Simulation summary

Crystal & Space group & System & Method & Remark & Result \\
\hline
ScTi3In3 (0001) surface & P6_3/m & film thickness 9.4 Å & r2SCAN+SOC & - & work function 4.16 eV \\
Al2WO6 & P-31m & (11-20) surface, 9.5 Å film & HSE & - & theoretical bandgap energy 4.08 eV \\
Ba2RuAlO6 & Fm-3m & point defect V_O×, supercell size: 30 atoms, reference: pure elements & GGA-PBEsol & not the ground state; doubtful: two programs disagree under PBEsol & E_form 3.63 eV \\
LaCoBN (100) surface & P4/nmm & film thickness 12.9 Å & GGA-PBEsol & - & surface energy per unit area 1.98 J/m^2 \\